Computed values

Ba4AsI5 (C2/m) by r2SCAN+rVV10 → energy separation ΔE to the next valence band 0.03 eV
BaSF6 (C2) by r²SCAN → energy separation ΔE to the next valence band 0.44 eV